DFT results

1. In₂Ga₂S₃Te in P3m1, trigonal: MACE-MPA-0+D3(BJ) (machine-learned potential) lowest q = 0 optical phonon frequency ν_opt (minus sign if imaginary) 26.55 cm⁻¹
2. OsSi2 in Fm-3m: r2SCAN electronic density of states near the Fermi level (within about 0.2 eV) 0.620 states/eV per atom, mean Fermi velocity ⟨v_F⟩ 6.869 10⁵ m/s
3. Zr₂PbGeS₆Se₂ in Cm, monoclinic, under an applied pressure of 1.5 GPa: rVV10 lowest q = 0 optical phonon frequency ν_opt (minus sign if imaginary) 32.67 cm⁻¹
4. Na2LiAg3C6 in R32: r2SCAN static relative permittivity 5.0
5. Mg2Ga2Se3Te2 in P-3m1: PBEsol+D3 hole effective mass (harmonic mean over directions) 0.691 m₀
6. Ni₂Ga₂Ge in P3̄m1, trigonal: r2SCAN phonon-limited in-plane resistivity ρ_ab at 300 K 11.23 micro-ohm cm, c-axis electron-phonon resistivity at 300 K 22.63 micro-ohm cm, λ_ep 0.296, conduction-electron mean free path at 300 K 11.09 nm
7. β1-Cu3Al in Fm-3m, +2% biaxial strain in the (111) plane: r2SCAN lowest q = 0 optical phonon frequency ν_opt (minus sign if imaginary) 144.6 cm⁻¹
8. Al₇PSb₆ in I4̄m2, tetragonal: SevenNet-0 (machine-learned potential) bulk modulus K 54 GPa
9. LiSrCuF6 in P312: PBEsol+DMFT calculated electronic band gap 4.79 eV
10. MoPt₂Al in P4/mmm, tetragonal: PBEsol elastic stiffness constant C13 204.2 GPa, elastic stiffness constant C33 342.4 GPa, elastic stiffness constant C44 103.7 GPa, Poisson's ratio ν_H in the Hill approximation 0.321, aggregate compressional wave velocity V_P 5.135 km/s, polycrystalline shear wave velocity 2.636 km/s
11. ScIr₃B₂ in P6/mmm, hexagonal: HSE06 calculated electronic band gap 0.00 eV
12. In₂Ga₃As₂Sb₃ in Imm2, orthorhombic: PBEsol G_Hill 27.53 GPa, modulus of elasticity (Hill average) 70.30 GPa, Poisson's ratio ν_H in the Hill approximation 0.277, Vickers hardness H_V from an empirical formula 4.157 GPa, aggregate compressional wave velocity V_P 4.000 km/s, polycrystalline shear wave velocity 2.221 km/s
13. CdHg3ZnS5 in R3m, at 0.5 GPa: r2SCAN ΔV/V_0 -0.798 %
14. Hg₂SnGeAs₄ in I4̄, tetragonal: r²SCAN+rVV10 average volume per atom 26.5 Å^3/atom
15. Mo₂Ru₃Ag₃ in Amm2, orthorhombic: PBEsol E_form 0.38 eV per atom
16. InAl₃Sb₂As₂ in P3m1, trigonal: PBEsol bulk modulus K 56 GPa
17. Mg4SeTe3 in R3m: PBEsol average volume per atom 31.5 Å^3/atom
18. In₃BN₄ in P4̄3m, cubic: rev-vdW-DF2 electronic density of states near the Fermi level (within about 0.2 eV) 0.052 states/eV per atom, G_Hill 75.21 GPa, modulus of elasticity (Hill average) 194.9 GPa, elastic stiffness constant C11 228.8 GPa, elastic stiffness constant C12 124.1 GPa, elastic stiffness constant C44 95.87 GPa
19. Rh₂Fe₃ in I4/mmm, tetragonal: PBEsol magnetic moment per atom 2.14 Bohr magnetons per atom; vs measured: Fe0.6Rh0.4 (alloy): saturation moment per atom 2.26 μB (0 K)
20. Ir₄S₃OCl₄ in P3m1, trigonal: r²SCAN+rVV10 calculated electronic band gap 1.50 eV
21. Na2Bi2O2SSe in P4mm: r2SCAN average volume per atom 19.2 Å^3/atom
22. RbMgAgTe2 in I-4m2: PBEsol lowest q = 0 optical phonon frequency ν_opt (minus sign if imaginary) 47.35 cm⁻¹, direction-averaged optical dielectric constant 6.415, direction-averaged n(0) 2.533
23. In₂GaAlO₆ in P6̄m2, hexagonal, +2.4% (0001) biaxial strain, out-of-plane dimension fixed: r2SCAN ΔE vs. the undeformed cell 17.15 meV atom⁻¹, avg. in-plane stress (+ = tension) 9.904 GPa
24. Ti₂Os in P3̄m1, trigonal: PBEsol elastic stiffness constant C13 155.8 GPa, elastic stiffness constant C33 277.0 GPa, elastic stiffness constant C44 88.32 GPa, highest spin moment of any atom 0.814 Bohr magnetons, Poisson's ratio ν_H in the Hill approximation 0.332, aggregate compressional wave velocity V_P 5.354 km/s